Simulation summary

HLE16 predicts that the (11-20) surface of CdZn3Te4 [R3m] (10.9 Å film) has an E_vac − E_VBM of 6.72 eV.
TPSS gives the (100) surface of SnGeO4 [Pmmm] (7.6 Å film) an E_vac − E_VBM of 6.45 eV.
r²SCAN+rVV10 predicts that an isolated sheet of Mg2MnI6 [P-31m, no. 162] (1 ML) has an E_vac − E_VBM of 6.28 eV.
HSE12s predicts that the (11-20) surface of SrMgZn2Ge2 [P-3m1] (8.6 Å film) has an E_vac − E_VBM of 3.42 eV.
r2SCAN gives the (111) surface of cubic diamond (C) (H-terminated 6.2 Å slab) an E_vac − E_VBM of 3.85 eV.
LAK predicts that the MgCd2Zn3S6 (10-10) surface [P31m, no. 157] (11.7 Å slab) has an E_vac − E_VBM of 6.57 eV.
AM05 gives the (10-10) surface of CsKNa2Te2 [P-3m1] (4.6 Å film) an E_vac − E_VBM of 2.67 eV.
r2SCAN predicts that the Cu2HgGeSSe3 (010) surface [Cm, no. 8] (8.0 Å slab) has an E_vac − E_VBM of 5.70 eV.